First-principles data

crystal, system, method, remark, isotropic ¹¹⁵In hyperfine coupling [MHz], principal ¹¹⁵In hyperfine value (smallest in size) [MHz], principal ¹¹⁵In hyperfine value (middle in size) [MHz], principal ¹¹⁵In hyperfine value (largest in size) [MHz]
glassy InGaZnO₄, "In atom (neighbours O at 2.07, 2.16, 2.21 and 2.21 Å; nearest metal In at 3.08 Å; 1.99 Å from the defect) with the most spin in its sphere at an O vacancy (charge +1; the missing O was bonded to 3 In and 1 Ga; nearest metals In at 2.0 Å, In at 2.1 Å, In at 2.4 Å, Ga at 2.4 Å and Ga at 2.9 Å)", LAK on r2SCAN geometries, not checked against measurements; a learned potential made the glass; the isotropic part lacks core polarization; this form is never the stable one in HSE06, 4574, 4467, 4473, 4783